Simulation summary

SevenNet-l3i5 (machine-learned potential) gives Cd2OSe (P4/nmm, #129) a formation energy of -0.66 eV per atom.
WC predicts that KAu2PSe4 (I222, #23) has an average electron effective mass of 0.68 m0.
OFR2 predicts that ZrMn2Pd9 (P4/mmm) (+1.2% uniaxial strain along [100]) has a density of electronic states g(E) within roughly 0.4 eV on either side of the Fermi level of 0.705 states/eV per atom, a DOS spin polarization near EF of 4.34 % and a largest local magnetic moment (spin contribution) of 3.952 Bohr magnetons.
SevenNet-0 (machine-learned potential) gives CuScTe2 (copper scandium telluride) (I-42d, #122) a lowest ω_opt(Γ) (< 0 if imaginary) of 40.16 cm-1.
rVV10 predicts that Sn2SSe (R3m, #160) (using the Ge2SSe cell parameters) has an elastic stiffness coefficient c13 of 39.84 GPa, an elastic stiffness coefficient c33 of 67.34 GPa, an elastic stiffness coefficient c44 of 24.73 GPa and a νH of 0.349.
PBEsol predicts that Cu2ZnSnS2Se2 (Fmm2, #42) has a bulk modulus K of 73 GPa.
MVS predicts that Ag2AlGaS4 (silver aluminum gallium sulfide) (I-42m, #121) has an average electron effective mass of 0.26 m0.
PET-MAD-S 1.6 (machine-learned potential) predicts that Ca6SnSiNF (F-43m, #216) has a volume of 22.6 Å3/atom.
r2SCAN predicts that Sr3Al3Si2NbO14 (P321, #150) has a formation energy of -3.33 eV per atom.
PBEsol predicts that intermetallic MgMnRh2 (Fm-3m, #225) (using the MgTaRh2 cell parameters) has a bulk modulus K of 102 GPa.
vdW-DF-cx predicts that TiMoN2 (titanium molybdenum nitride) (P6_3/mmc, #194) (remark: doubtful: it includes the strain energy of another functional's geometry) has a formation energy of -1.42 eV per atom.
SevenNet-l3i5 (machine-learned potential) predicts that RbClF (I4/mmm, #139) has a bulk modulus K of 17 GPa.